DFT results

r2SCAN meta-GGA gives Ba2BrO3Y (P4/nmm, No. 129) an atomic volume of 21.3 Å^3/atom. r²SCAN+rVV10 gives Ag2RbSbSe4 (I-42m, No. 121) an atomic volume of 28.6 Å^3/atom. r²SCAN+U+rVV10 predicts that RbAgMnBr6 (P312) has an atomic volume of 33.7 Å^3/atom. r²SCAN+rVV10 predicts that TlNbCl6 (C2/c) has an atomic volume of 25.7 Å^3/atom.